B2 FeCo was studied in PET-OMat-S (machine-learned potential), where its total energy with respect to the CuPt structure type equals -116.2 meV atom⁻¹.
Within MEAM (force field), L10 NiFe in P4/mmm (started as Cmmm) is found to have a total energy with respect to the CuPt structure type of -54.57 meV atom⁻¹.
Within PET-OMat-S (machine-learned potential), IrCu in R-3m (started as C2/m) is found to have a total energy with respect to the CuPt structure type of 0.000 meV atom⁻¹.
B2 AlTi was studied in EAM (force field), where its total energy with respect to the CuPt structure type equals 18.40 meV atom⁻¹.
Within DFT-PBEsol, AgAu in P-6m2 (remark: doubtful: it includes the strain energy of another functional's geometry) is found to have a total energy with respect to the CuPt structure type of 4.02 meV atom⁻¹.
B2 TiCu in Pm-3m (started as CsCl type) was studied in DFT-PBEsol (remark: doubtful: it includes the strain energy of another functional's geometry), where its total energy with respect to the CuPt structure type equals -143.8 meV atom⁻¹.
TaAl in P4/mmm was studied in PET-OMAD-S (machine-learned potential), where its total energy with respect to the CuPt structure type equals -140.4 meV atom⁻¹.
Within DFT-PBEsol, PtCu in Pm-3m (remark: doubtful: it includes the strain energy of another functional's geometry) is found to have a total energy with respect to the CuPt structure type of 65.66 meV atom⁻¹.
Within DFT-PBE, NiCu in P-6m2 (remark: doubtful: it includes the strain energy of another functional's geometry) is found to have a total energy with respect to the CuPt structure type of 14.19 meV atom⁻¹.